Simulation summary

We ran HSE06 hybrid DFT on ScSbS2 [P1] and found that its calculated band gap E$_g$ is 1.66 eV.